formula & case & theory & remark & adsorption energy before reaction (negative if bound) [eV] & reaction energy (from the separated reactants to the separated products) [eV] & reaction energy (from the separated reactants to the separated products, at the best site found) [eV] & reaction energy (from the separated reactants to the adsorbed products, before desorption) [eV] & desorption energy of the gaseous product [eV] \\
\hline
α-cristobalite SiO2(101) with 4.9 single silanols per nm² & reaction O-Co(MeCp)* + H2O → O-Co(OH)* + MeCpH (co-reactant's ligand exchange; following O-H* + Co(MeCp)2 → O-Co(MeCp)* + MeCpH; the grafted Co is bonded to one O and one OH of the surface), 1.63 nm² cell & ωB97M-V//r²SCAN+rVV10 & not checked against measurements; the reference surface relaxed to a lower form & -0.50 & 0.71 & 0.68 & -0.40 & 1.11 \\